First-principles data

When Ga3InSb4 (space group P3m1) is calculated with PBE+D3(BJ), the formation energy is -0.1 eV/atom. When tetragonal La3ScO4Cl4 (space group I4mm) is calculated with DFT (PBE), the formation energy is -3.1 eV/atom. We ran DFT-LDA on Ge3Si3N8 (space group C2) (remark: doubtful: it includes the strain energy of another functional's geometry) and found that its formation energy is -1.0 eV/atom. When monoclinic Nb2ZrTi2N5 (space group Cm) is calculated with PET-OMat-S (machine-learned potential), the formation energy is -1.4 eV/atom. When trigonal CoPt3Ni2Si3 (space group P3m1) is calculated with MACE-MPA-0 (machine-learned potential), the formation energy is -0.4 eV/atom. When ScCuF4 (space group R-3m) is calculated with SevenNet-0 (machine-learned potential), the formation energy is -2.8 eV/atom. When trigonal InGaSb2 (space group P3m1) is calculated with DFT (PBE), the formation energy is -0.1 eV/atom. When orthorhombic NiCu3 (space group Pmm2) is calculated with vdW-DF (remark: doubtful: it includes the strain energy of another functional's geometry), the formation energy is 0.1 eV/atom. When trigonal GaAlP2 (space group P3m1) is calculated with PET-OMat-S (machine-learned potential), the formation energy is -0.5 eV/atom. When orthorhombic Na2SrCdSb2 (space group Pmc2_1) is calculated with DFT (PBEsol), the formation energy is -0.6 eV/atom. We ran DFT (PBEsol) on orthorhombic Li2TaNbO6 (space group Amm2) and found that its formation energy is -2.6 eV/atom. We ran DFT (PBE) on Co2Si-type dinickel germanide and found that its formation energy is -0.3 eV/atom. Experiment gives Ni2Ge (Pnma) a formation enthalpy of -26.3 kcal/mol, or -0.38 eV/atom (298 K). We ran AM05 on tetragonal CdZn4Te5 (space group I-4m2) (remark: doubtful: it includes the strain energy of another functional's geometry) and found that its formation energy is -0.4 eV/atom. When trigonal InBNP (space group P3m1) is calculated with r2SCAN meta-GGA, the formation energy is -0.3 eV/atom. We ran PET-OMat-S (machine-learned potential) on monoclinic CdMnS2 (space group Cm) and found that its formation energy is -0.6 eV/atom. We ran DFT (PBEsol) on NaScBi2Sb2 (space group Pm) and found that its formation energy is -0.3 eV/atom.